Calculated properties

With r2SCAN+rVV10, we obtain for adsorbed WF6 on clean ZrN(100) (coverage 0.73 per nm², intact) a shortest bond from adsorbate F to surface Zr of 2.14 Å, a shortest bond from adsorbate W to surface N of 2.14 Å and a largest change in W-F bond length on adsorption of 0.259 Å.